Computed values

At the r2SCAN+rVV10 level, the band of the O-H stretch of OH bonded to two Al (the lower in wavenumber of 2 such; one mode per cell) at the reacting site before the step O-H* + SiCl4 → O-SiCl3* + HCl on hydroxylated (0001) surface of α-Al₂O₃ at a bridging OH coverage of 15.3 nm⁻² (1.4 nm² cell) shows a mean length of the bonds involved in the stretch of 0.961 Å and a Cartesian harmonic force constant k coupling the two atoms along their bond of 49.2 eV/Å². According to r2SCAN+rVV10, the band of the antisymmetric Si-C stretch of CH3 bonded to Si (mixed with the rock of CH3 bonded to Si; skeletal bend at Si bonded to two C, N and O; one mode per cell) at the reacting site before the step O-H* + O-SiMe2(NMe2)* → (O)2SiMe2* + HNMe2 (earlier: SiMe2(NMe2)2 binds at O-H and loses NMe2 as HNMe2) on amorphous SiO₂ with 4.1 OH/nm² (1.5 nm² cell) (remark: one small patch, and a learned potential made the glass) has a mean length of the bonds involved in the stretch of 1.852 Å, a Cartesian harmonic force constant k coupling the two atoms along their bond of 15.6 eV/Å² and a share of the assigned vibration in the band of 45 %. At the rev-vdW-DF2 level, the band of the antisymmetric Si-Cl stretch of Cl bonded to Si (one mode per cell) at the reacting site after the step SiH2Cl2(g) → SiHCl2* + H* (at two neighbouring top atoms (bare Si and bare Si)) on otherwise hydrogen-covered silicon (111) face (1.2 nm² cell) (remark: the product may have lower forms) shows a mean length of the bonds involved in the stretch of 2.072 Å. According to rev-vdW-DF2, the band of the antisymmetric Si-N stretch of NH bonded to two Si (mixed with the bend of SiH bonded to three N; bend of NH bonded to two Si; 9 modes per cell) on β-Si3N4(0001) with 6.0 Si-H and 6.0 NH per nm² (1.5 nm² cell) has a mean length of the bonds involved in the stretch of 1.725 Å. At the r2SCAN+rVV10 level, the band of the antisymmetric Hf-Cl stretch of Cl bonded to Hf (mixed with the skeletal bend at In bonded to six O; antisymmetric In-O stretch of OH bonded to three In; the lower in wavenumber of 2 such; one mode per cell) at the reacting site after the step O-H* + HfCl4 → O-HfCl3* + HCl on hydroxylated bixbyite In₂O₃(111) slab carrying 3.4 bridge-bonded OH per nm² (1.8 nm² cell) (remark: the product may have lower forms) shows a mean length of the bonds involved in the stretch of 2.425 Å and a Cartesian harmonic force constant k coupling the two atoms along their bond of 8.1 eV/Å². According to r2SCAN+rVV10, the band of the Mo-Cl stretch of Cl bonded to Mo (mixed with the motion of the slab's own bonds; one mode per cell) at the reacting site after the step MoO2Cl2 → MoO2Cl* + Cl* on bare AlN(10-10) (0.9 nm² cell) (remark: the product may have lower forms) has a mean length of the bonds involved in the stretch of 2.277 Å and a Cartesian harmonic force constant k coupling the two atoms along their bond of 14.5 eV/Å².